* BH2OH adsorbed on Mo(321): rev-vdW-DF2 d(B_ads–Mo_surf), shortest 2.40 Å, d(H_ads–Mo_surf), shortest 1.92 Å, d(O_ads–Mo_surf), shortest 2.39 Å, B–H bond length in the adsorbate 1.31 Å, B–O bond length in the adsorbate 1.54 Å, O–H bond length in the adsorbate 0.98 Å